Simulation summary

Calculations on Mo3W4 (R-3m) (biaxially strained by -1.2% in the (0001) plane) with PET-MAD-S 1.6 (machine-learned potential) yield an E_strain of 5.529 meV atom⁻¹ and an average in-plane stress (tensile positive) of -4.713 GPa.
With r²SCAN, we obtain for hexagonal diamond Si (P63/mmc) (biaxially strained by -1.2% in the (11-20) plane) an E_strain of 4.193 meV atom⁻¹ and an average in-plane stress (tensile positive) of -2.813 GPa.
Calculations on BeTe (F-43m) (+2.4% uniaxial strain along [110], other dimensions held) with GFN1-xTB (tight binding) yield an E_strain of 6.593 meV atom⁻¹ and a longitudinal stress in uniaxial tension (+) or compression (−) of 4.022 GPa.
With r²SCAN, we obtain for Au4W (I4/m) (+1% uniaxial deformation along [100]) an E_strain of 0.303 meV atom⁻¹ and a longitudinal stress in uniaxial tension (+) or compression (−) of 0.628 GPa.
With PET-OMat-S (machine-learned potential), we obtain for MoNi7 (P-6m2) (-0.5% biaxial strain in the (0001) plane) an E_strain of 0.732 meV atom⁻¹ and an average in-plane stress (tensile positive) of -2.109 GPa.
Calculations on ordered Mg0.25Cd0.75Te (I-42m) (biaxially strained by -0.75% in the (110) plane) with PET-OMat-S (machine-learned potential) yield an E_strain of 0.662 meV atom⁻¹ and an average in-plane stress (tensile positive) of -0.412 GPa.
With MACE-MPA-0 (machine-learned potential), we obtain for Al2TiLa3O9 (P-3m1) (biaxially strained by -1.5% in the (11-20) plane) an E_strain of 6.269 meV atom⁻¹ and an average in-plane stress (tensile positive) of -5.918 GPa.
With r²SCAN, we obtain for ordered Hg0.4Mg0.6S0.2Se0.8 (R3m) (+2.4% uniaxial deformation along [0001], cell otherwise fixed) an E_strain of 3.887 meV atom⁻¹ and a longitudinal stress in uniaxial tension (+) or compression (−) of 1.968 GPa.
With PET-MAD-S 1.6 (machine-learned potential), we obtain for tetragonal U3Si (biaxially strained by +1.2% in the (100) plane) an E_strain of 4.400 meV atom⁻¹ and an average in-plane stress (tensile positive) of 3.013 GPa.
Calculations on PdS2 (Pnnm) (+3.6% biaxial strain in (100), no Poisson relaxation) with r²SCAN (remark: doubtful) yield an E_strain of 28.59 meV atom⁻¹.
With PET-OMAD-S (machine-learned potential), we obtain for antiperovskite Sc3InN (Pm-3m) (+1.2% biaxial strain in the (111) plane) an E_strain of 3.667 meV atom⁻¹ and an average in-plane stress (tensile positive) of 2.800 GPa.
Calculations on CuAlSSe (I212121) (+3% biaxial strain in the (010) plane, other dimensions held) with SevenNet-l3i5 (machine-learned potential) yield an E_strain of 16.78 meV atom⁻¹ and an average in-plane stress (tensile positive) of 4.149 GPa.
With GGA-PBEsol, we obtain for Mn2Fe3Co2Pt (C2/m) (+3.6% uniaxial strain along [001], other dimensions held) (remark: doubtful) an E_strain of 12.23 meV atom⁻¹.
Calculations on BiIn2LaSe4 (P2/m) (+2.4% biaxial strain in (010), no Poisson relaxation) with MACE-MPA-0 (machine-learned potential) yield an E_strain of 8.021 meV atom⁻¹ and an average in-plane stress (tensile positive) of 1.611 GPa.
Calculations on AgCuCdSiTe4 (I-4) (+0.8% biaxial strain in the (001) plane) with DFT-LDA yield an E_strain of 0.621 meV atom⁻¹ and an average in-plane stress (tensile positive) of 0.450 GPa.
With GGA-PBEsol, we obtain for Nb2SrO6 (P-31m) (biaxially strained by -2.4% in the (0001) plane) (remark: doubtful: two programs disagree under PBEsol) an E_strain of 16.15 meV atom⁻¹.